[r²SCAN with HSE06 band edges] KBi2CuS4 [Cmc21, orthorhombic], Fe substituting for Cu, Δμ at the growth limit of lowest defect ΔH_f (remark: further charges may be stable): formation energy with Fermi level at valence band top (charge +2) = -0.89 eV, formation energy with Fermi level at valence band top (charge +1) = -0.02 eV, formation energy with Fermi level at valence band top (charge 0) = 1.45 eV, formation energy with Fermi level at valence band top (charge -1) = 3.22 eV, formation energy with Fermi level at valence band top (charge -2) = 4.88 eV, formation energy with Fermi level at valence band top (charge -3) = 6.94 eV
[DFT-r2SCAN] MnCu3 [I4/mmm, tetragonal], (1 0 1) face, terminated by half a layer of Cu over Cu and Mn: surface energy = 1.94 J/m²